Simulation summary

compound	symmetry	theory	volume [Å3/atom]
KTl(SH)2	I4/m	r2SCAN	21